1. ZnPt2Ba2 in Immm: r2SCAN meta-GGA interband part of Im ε(ω) at a photon energy of 3 eV 8.1, interband part of Im ε(ω) at a photon energy of 5 eV 5.8
2. In6ScCa5 in Immm: r2SCAN meta-GGA interband part of Im ε(ω) at a photon energy of 0.5 eV 82, interband part of Im ε(ω) at a photon energy of 0.75 eV 38, interband part of Im ε(ω) at a photon energy of 1 eV 22, interband part of Im ε(ω) at a photon energy of 1.25 eV 19, interband part of Im ε(ω) at a photon energy of 1.5 eV 22, interband part of Im ε(ω) at a photon energy of 2 eV 18
3. In2LaSb2 in Cmcm: r2SCAN+rVV10 interband part of Im ε(ω) at a photon energy of 0.5 eV 71, interband part of Im ε(ω) at a photon energy of 0.75 eV 41, interband part of Im ε(ω) at a photon energy of 1 eV 34, interband part of Im ε(ω) at a photon energy of 1.25 eV 26, interband part of Im ε(ω) at a photon energy of 1.5 eV 25, interband part of Im ε(ω) at a photon energy of 2 eV 25
4. Sc2Pt2In3Al in Cm: r2SCAN meta-GGA interband part of Im ε(ω) at a photon energy of 0.5 eV 35, interband part of Im ε(ω) at a photon energy of 0.75 eV 27, interband part of Im ε(ω) at a photon energy of 1 eV 31, interband part of Im ε(ω) at a photon energy of 1.25 eV 34, interband part of Im ε(ω) at a photon energy of 1.5 eV 27, interband part of Im ε(ω) at a photon energy of 2 eV 19
5. Ba2Au4Ga3Bi in P-4m2: r2SCAN meta-GGA interband part of Im ε(ω) at a photon energy of 3 eV 7.5, interband part of Im ε(ω) at a photon energy of 5 eV 6.8
6. Sn2InSe3 in Immm: r2SCAN+rVV10 interband part of Im ε(ω) at a photon energy of 3 eV 19, interband part of Im ε(ω) at a photon energy of 5 eV 5.0
7. Al7Rh4La3 in C2/m: r2SCAN meta-GGA interband part of Im ε(ω) at a photon energy of 0.5 eV 68, interband part of Im ε(ω) at a photon energy of 0.75 eV 57, interband part of Im ε(ω) at a photon energy of 1 eV 43, interband part of Im ε(ω) at a photon energy of 1.25 eV 36, interband part of Im ε(ω) at a photon energy of 1.5 eV 31, interband part of Im ε(ω) at a photon energy of 2 eV 21
8. Ni7Pd in P-6m2: r2SCAN meta-GGA interband part of Im ε(ω) at a photon energy of 0.5 eV 49, interband part of Im ε(ω) at a photon energy of 0.75 eV 31, interband part of Im ε(ω) at a photon energy of 1 eV 36, interband part of Im ε(ω) at a photon energy of 1.25 eV 42, interband part of Im ε(ω) at a photon energy of 1.5 eV 34, interband part of Im ε(ω) at a photon energy of 2 eV 20
9. trigonal platinum dibismuthide in P31m: r2SCAN+rVV10 interband part of Im ε(ω) at a photon energy of 0.5 eV 83, interband part of Im ε(ω) at a photon energy of 0.75 eV 43, interband part of Im ε(ω) at a photon energy of 1 eV 47, interband part of Im ε(ω) at a photon energy of 1.25 eV 45, interband part of Im ε(ω) at a photon energy of 1.5 eV 34, interband part of Im ε(ω) at a photon energy of 2 eV 32
10. Bi2Sc4PSe in P2/m: r2SCAN meta-GGA interband part of Im ε(ω) at a photon energy of 3 eV 12, interband part of Im ε(ω) at a photon energy of 5 eV 8.6
11. Al5CoY in P4/mmm: r2SCAN meta-GGA interband part of Im ε(ω) at a photon energy of 0.5 eV 24, interband part of Im ε(ω) at a photon energy of 0.75 eV 24, interband part of Im ε(ω) at a photon energy of 1 eV 18, interband part of Im ε(ω) at a photon energy of 1.25 eV 19, interband part of Im ε(ω) at a photon energy of 1.5 eV 21, interband part of Im ε(ω) at a photon energy of 2 eV 18
12. γ-Zn11Pt2: r2SCAN meta-GGA interband part of Im ε(ω) at a photon energy of 0.5 eV 16, interband part of Im ε(ω) at a photon energy of 0.75 eV 23, interband part of Im ε(ω) at a photon energy of 1 eV 33, interband part of Im ε(ω) at a photon energy of 1.25 eV 34, interband part of Im ε(ω) at a photon energy of 1.5 eV 39, interband part of Im ε(ω) at a photon energy of 2 eV 39
13. GaFe7N2 in Fm-3m: r2SCAN meta-GGA interband part of Im ε(ω) at a photon energy of 3 eV 16, interband part of Im ε(ω) at a photon energy of 5 eV 9.2
14. Zn2TiHf in P4/mmm: r2SCAN meta-GGA interband part of Im ε(ω) at a photon energy of 3 eV 12, interband part of Im ε(ω) at a photon energy of 5 eV 8.1
15. In2PtCa8 in C2/m: r2SCAN meta-GGA interband part of Im ε(ω) at a photon energy of 3 eV 6.0, interband part of Im ε(ω) at a photon energy of 5 eV 3.8
16. La4SbSe2S in Imma: r2SCAN+rVV10 interband part of Im ε(ω) at a photon energy of 0.5 eV 37, interband part of Im ε(ω) at a photon energy of 0.75 eV 12, interband part of Im ε(ω) at a photon energy of 1 eV 6.1, interband part of Im ε(ω) at a photon energy of 1.25 eV 3.2, interband part of Im ε(ω) at a photon energy of 1.5 eV 2.5, interband part of Im ε(ω) at a photon energy of 2 eV 2.8
17. Al3NiCo2 in P4/mmm: r2SCAN meta-GGA interband part of Im ε(ω) at a photon energy of 0.5 eV 61, interband part of Im ε(ω) at a photon energy of 0.75 eV 26, interband part of Im ε(ω) at a photon energy of 1 eV 20, interband part of Im ε(ω) at a photon energy of 1.25 eV 15, interband part of Im ε(ω) at a photon energy of 1.5 eV 13, interband part of Im ε(ω) at a photon energy of 2 eV 13
18. Sn4PdLa2 in Amm2: r2SCAN meta-GGA interband part of Im ε(ω) at a photon energy of 3 eV 15, interband part of Im ε(ω) at a photon energy of 5 eV 9.3
19. Sn2Ga2SrBa2 in Immm: r2SCAN meta-GGA interband part of Im ε(ω) at a photon energy of 0.5 eV 3.8, interband part of Im ε(ω) at a photon energy of 0.75 eV 6.9, interband part of Im ε(ω) at a photon energy of 1 eV 15, interband part of Im ε(ω) at a photon energy of 1.25 eV 15, interband part of Im ε(ω) at a photon energy of 1.5 eV 12, interband part of Im ε(ω) at a photon energy of 2 eV 16
20. Al3Ag4MgCa2 in P-4m2: r2SCAN meta-GGA interband part of Im ε(ω) at a photon energy of 3 eV 4.5, interband part of Im ε(ω) at a photon energy of 5 eV 4.4
21. Cu12Sr in I4/mmm: r2SCAN meta-GGA interband part of Im ε(ω) at a photon energy of 3 eV 9.0, interband part of Im ε(ω) at a photon energy of 5 eV 4.2
22. TiZr6Hf in Amm2: r2SCAN meta-GGA interband part of Im ε(ω) at a photon energy of 3 eV 16, interband part of Im ε(ω) at a photon energy of 5 eV 8.0
23. Mo5As4 in I4/m: r2SCAN meta-GGA interband part of Im ε(ω) at a photon energy of 0.5 eV 36, interband part of Im ε(ω) at a photon energy of 0.75 eV 28, interband part of Im ε(ω) at a photon energy of 1 eV 26, interband part of Im ε(ω) at a photon energy of 1.25 eV 24, interband part of Im ε(ω) at a photon energy of 1.5 eV 31, interband part of Im ε(ω) at a photon energy of 2 eV 20
24. Rh3Y2Ca2 in R-3m: r2SCAN meta-GGA interband part of Im ε(ω) at a photon energy of 0.5 eV 58, interband part of Im ε(ω) at a photon energy of 0.75 eV 65, interband part of Im ε(ω) at a photon energy of 1 eV 56, interband part of Im ε(ω) at a photon energy of 1.25 eV 31, interband part of Im ε(ω) at a photon energy of 1.5 eV 18, interband part of Im ε(ω) at a photon energy of 2 eV 12
25. BaSrCa2Ni in P4/mmm: r2SCAN meta-GGA interband part of Im ε(ω) at a photon energy of 0.5 eV 34, interband part of Im ε(ω) at a photon energy of 0.75 eV 28, interband part of Im ε(ω) at a photon energy of 1 eV 21, interband part of Im ε(ω) at a photon energy of 1.25 eV 21, interband part of Im ε(ω) at a photon energy of 1.5 eV 15, interband part of Im ε(ω) at a photon energy of 2 eV 8.9
26. Ga2Cu9La3 in Immm: r2SCAN meta-GGA interband part of Im ε(ω) at a photon energy of 3 eV 9.9, interband part of Im ε(ω) at a photon energy of 5 eV 6.3
27. Ir2GaAl in Fm-3m: r2SCAN meta-GGA interband part of Im ε(ω) at a photon energy of 3 eV 14, interband part of Im ε(ω) at a photon energy of 5 eV 7.5
28. Pt2Pd2Ni in I4/mmm: r2SCAN meta-GGA interband part of Im ε(ω) at a photon energy of 0.5 eV 127, interband part of Im ε(ω) at a photon energy of 0.75 eV 75, interband part of Im ε(ω) at a photon energy of 1 eV 43, interband part of Im ε(ω) at a photon energy of 1.25 eV 36, interband part of Im ε(ω) at a photon energy of 1.5 eV 27, interband part of Im ε(ω) at a photon energy of 2 eV 19
29. Al3V4Ti2C3 in C2/c: r2SCAN meta-GGA interband part of Im ε(ω) at a photon energy of 0.5 eV 54, interband part of Im ε(ω) at a photon energy of 0.75 eV 35, interband part of Im ε(ω) at a photon energy of 1 eV 32, interband part of Im ε(ω) at a photon energy of 1.25 eV 23, interband part of Im ε(ω) at a photon energy of 1.5 eV 17, interband part of Im ε(ω) at a photon energy of 2 eV 17
30. PtScSi in P-6m2: r2SCAN meta-GGA interband part of Im ε(ω) at a photon energy of 3 eV 12, interband part of Im ε(ω) at a photon energy of 5 eV 11
31. Nb3BiTe3 in P6_3/m: r2SCAN+rVV10 interband part of Im ε(ω) at a photon energy of 3 eV 14, interband part of Im ε(ω) at a photon energy of 5 eV 12
32. SnPb3Zr5 in P6_3/mcm: r2SCAN meta-GGA interband part of Im ε(ω) at a photon energy of 0.5 eV 29, interband part of Im ε(ω) at a photon energy of 0.75 eV 34, interband part of Im ε(ω) at a photon energy of 1 eV 28, interband part of Im ε(ω) at a photon energy of 1.25 eV 22, interband part of Im ε(ω) at a photon energy of 1.5 eV 22, interband part of Im ε(ω) at a photon energy of 2 eV 19